Computed values

Calculations on rhombohedral LaYAl2O6 in R32 with SevenNet-l3i5 (machine-learned potential) yield a min. optical phonon freq. at Γ (imag. as negative) of -86.20 cm⁻¹.

With PBEsol, we obtain for tetragonal ZnGaAlSe4 in I-4 a min. optical phonon freq. at Γ (imag. as negative) of 77.64 cm⁻¹, an average ε∞ of 7.241, a direction-averaged n(0) of 2.691 and a birefringence n∥ − n⊥ relative to the optic axis of 0.026.

With rigid-ion Morse (force field), we obtain for cubic SrTiO3 a min. optical phonon freq. at Γ (imag. as negative) of 169.3 cm⁻¹.

Calculations on trigonal Pb3Se2Te in P-3m1 (+0.75% (0001) biaxial strain) with GFN1-xTB (tight binding) yield a min. optical phonon freq. at Γ (imag. as negative) of -57.51 cm⁻¹.